Calculated properties

Q: What does r²SCAN+rVV10 give for monoclinic NaB$_{2}$F$_{8}$ (space group #12)?
A: The NN B–F separation is 1.37 Å and the NN Na–F separation is 2.29 Å.

Task: estimate the r2SCAN result for hexagonal ZnCo$_{6}$Fe (space group #187).
Answer: smallest cobalt–cobalt separation d$_{min}$ 2.47 Å, NN Co–Zn separation 2.50 Å and NN Fe–Co separation 2.50 Å

Q: What does r2SCAN give for Sr2Cu4GeSb3 (space group P-4m2)?
A: The NN Cu–Sb separation is 2.60 Å, the NN Cu–Ge separation is 2.61 Å and the NN Sr–Sb separation is 3.38 Å.

Q: What does r2SCAN give for monoclinic RhCoLa$_{4}$ (space group #12)?
A: The NN La–Co separation is 2.77 Å and the NN La–Rh separation is 2.86 Å.